formula & space group & functional & result \\
\hline
Na$_5$AgI$_4$ & I4/mmm & r2SCAN+rVV10 & D$_{calc}$ 3.79 g cm⁻³; E$_{compound}$ − E$_{competing}$ phases 100 meV atom⁻¹; cohesive energy per atom 2.55 eV/atom \\
Cs$_{12}$K$_3$Au$_4$ & Im-3m & r²SCAN & D$_{calc}$ 2.69 g cm⁻³; E$_{compound}$ − E$_{competing}$ phases 35 meV atom⁻¹; cohesive energy per atom 1.41 eV/atom; DOS at the Fermi level 1.29 per eV per atom \\